Simulation summary

- AlGaP2 (space group P3m1), (11-20) surface, 5.8 Å film: PET-OMat-S (machine-learned potential) surface energy per unit area 0.77 J/m2
- (100)-oriented marcasite-type ruthenium diarsenide surface (space group Pnnm, orthorhombic), film thickness 10.9 Å: PBE surface energy per unit area 1.93 J/m2
- (11-20)-oriented rhombohedral CSi₃ surface (space group R3m, rhombohedral), film thickness 10.2 Å: Tersoff (force field) surface energy per unit area 1.29 J/m2
- (010)-oriented M'-lutetium tantalate surface (space group P2/c, monoclinic), film thickness 10.8 Å: r2SCAN (remark: doubtful: it includes the strain energy of another functional's geometry) surface energy per unit area 0.80 J/m2
- indium nitride (InN), (11-20) face, film thickness 5.4 Å: PBE surface energy per unit area 1.30 J/m2
- (100)-oriented monoclinic In₃GaTe₂Se₂ surface (space group C2, monoclinic), film thickness 4.1 Å: LDA (remark: doubtful: it includes the strain energy of another functional's geometry) surface energy per unit area 0.31 J/m2
- (110)-oriented NaCl-type cadmium selenide surface, film thickness 16.0 Å: PBEsol surface energy per unit area 0.56 J/m2
- PtSeTe (space group P3m1), (11-20) surface, 11.8 Å film: PBEsol surface energy per unit area 0.96 J/m2